Task: estimate the DFT-r2SCAN result for V_O defect in a stack of a-Al2O3 sandwiched between Mo(110) electrodes (in a-Al2O3, 8.9 Å from the outermost atomic plane of the electrode at interface 1, coordinated by 3 Al, 8.9×10¹³ cm⁻²) (remark: one site in one model).
Answer: charge state at the electrode Fermi level 0.00 e, Bader electron transfer from the defect to the electrode -0.04 and shortest Al···Al distance across the vacancy site 2.67 Å

Q: What does r2SCAN+rVV10 give for the band of the C-C stretch of CH3 bonded to C (mixed with the rock of CH3 bonded to C; one mode per cell) at the reacting site after the step N-H* + Hf(NEtMe)4 → N-Hf(NEtMe)3* + HNEtMe on β-Si3N4(0001) with NH2 and NH coverages of 6.0 and 6.0 nm⁻² (1.5 nm² surface cell) (remark: such values missed their lab check in r2SCAN+rVV10; the product may have lower forms)?
A: The harmonic frequency is 1058 1/cm.

Task: estimate the DFT-HSE06 result for Si dangling bond with two N and one O back bonds near the Si(001)/Si4O5N2 interface (4.1 Å into the amorphous Si4O5N2 from interface 1, total charge 0, reaction: Si-H + HF → Si-F + H2) (remark: one path at one site in one model; an end point may not be fully relaxed; more than one step, with one saddle converged; the path dips below its end; the products have a lower arrangement; not checked against measurements).
Answer: activation energy of the reverse reaction 1.85 eV

Q: What does rev-vdW-DF2 give for solid Ga(PMe3)Cl3 (molecular solid in P21/m, primitive cell of 2 formula units, assumed to pack like the corresponding aluminum compound) (remark: this method missed its lab check on differences between like compounds; melting and decomposition are ignored; this method overstates metal-organics' vapor pressures, on average over tenfold; this functional's sublimation energies depend on the pseudopotentials)?
A: The log10(p_vap/Pa) at 25 °C is -4.4, the log10(p_vap/Pa) at 125 °C is 0.6, the log10(p_vap/Pa) at 175 °C is 2.3, the log10(p_vap/Pa) at 225 °C is 3.6 and the T_sub(P_vap = 1 Torr) is 442 K.